With HSE06, we obtain for the (11-20) surface plane of PdCo<sub>2</sub>NiGe<sub>2</sub> (space group No. 156) (film 6.0 angstroms in thickness) (remark: doubtful: it includes the strain energy of another functional's geometry) a surface formation energy of 1.04 J/m^2.
With r²SCAN, we obtain for the (010) surface plane of CuVO<sub>3</sub> (space group No. 8) (film 7.8 angstroms in thickness) (remark: doubtful: it includes the strain energy of another functional's geometry) a surface formation energy of 0.92 J/m^2.
Calculations on the (110) surface plane of Mg<sub>2</sub>AuAg (space group No. 225) (film 4.6 angstroms in thickness) with r²SCAN yield a surface formation energy of 0.92 J/m^2.
Calculations on the (001) surface plane of LaIr<sub>4</sub>Ge<sub>6</sub> (space group No. 121) (film 4.5 angstroms in thickness) with GGA-PBEsol yield a surface formation energy of 1.37 J/m^2.
Calculations on the (110) surface plane of Ti<sub>2</sub>CrCo (space group No. 123) (film 4.2 angstroms in thickness) with MACE-MPA-0 (machine-learned potential) yield a surface formation energy of 1.87 J/m^2.
With SevenNet-l3i5 (machine-learned potential), we obtain for the (100) surface plane of AuAsO<sub>3</sub> (space group No. 12) (film 4.8 angstroms in thickness) a surface formation energy of 0.36 J/m^2.
With GGA-PBEsol, we obtain for the (11-20) surface plane of MnFePdNi (space group No. 156) (film 5.1 angstroms in thickness) a surface formation energy of 2.24 J/m^2.
Calculations on the (11-20) surface plane of Cs<sub>2</sub>NaMnH<sub>6</sub> (space group No. 164) (film 9.3 angstroms in thickness) with GGA-PBEsol yield a surface formation energy of 0.23 J/m^2.